First-principles data

Task: estimate the r²SCAN+U result for AuHfTiO<sub>5</sub> (space group P2<sub>1</sub>/c, monoclinic).
Answer: net magnetic moment 0.00 μB/atom

Task: estimate the GGA-PBEsol result for Mo<sub>3</sub>C<sub>2</sub>H (space group P6<sub>3</sub>/mmc, hexagonal).
Answer: net magnetic moment 0.00 μB/atom

Task: estimate the r²SCAN result for Hf<sub>3</sub>Ta<sub>3</sub>Bi<sub>2</sub> (space group R32, rhombohedral).
Answer: net magnetic moment 0.00 μB/atom

Q: What does r²SCAN give for VMo2Cr (space group F-43m)?
A: The net magnetic moment is 0.14 μB/atom.